## In₂ScCu₆Lu₃O₁₂ (space group C2/m), temperature: 300, grain: 50
Boltzmann equation in the hybrid HSE06 results
lattice thermal conductivity in its worst direction at 300 K by the Boltzmann equation in HSE06: 12.23 W/(m K)
mean width of the phonons, as a share of their frequency, at 300 K by the Boltzmann equation in HSE06: 1.42 %
mean lattice thermal conductivity in HSE06 at 300 K in grains of 50 nm: 4.4 W/(m K)